Calculated properties

## K2NiF4-type barium orthostannate, +1% [110] uniaxial strain
HSE06+BSE results
589 nm reflectivity: 13.11 %
n(589 nm): 2.135

## Ca2ZrS2Se2 (I4/mmm, tetragonal)
PBEsol results
volume per atom: 25 A^3/atom

## KNaThCl6 (Cm, monoclinic), using the KNaPuCl6 cell parameters
r²SCAN results
remark: doubtful
hole effective mass m_h* harmonically averaged over directions: 2.845 m_0

## FePt3 (Cmcm, orthorhombic), using the FeIr3 cell parameters
PBEsol results
net magnetic moment μ: 0.0 Bohr magnetons per atom
measured: unstrained FePt3 (disordered, Fm-3m): saturation moment per atom = 1 μB (disordered by plastic deformation, 24.9 at.% Fe)

## C8H4As2 (P21/c, monoclinic), at 4 gigapascals
LDA results
electron effective mass m*: 0.61 m_0

## Mn3Si4 (I4/mmm), spins alternating (110) planes
r²SCAN results
remark: doubtful
max. atomic spin moment m_s: 1.314 Bohr magnetons

## Cu2NiSn3 (Cmmm, orthorhombic)
r²SCAN results
elastic-constant Debye temperature T_D: 263.6 K

## indium(III) chloride, 2D form
HLE17 results
theoretical E_g (direct): 4.489 eV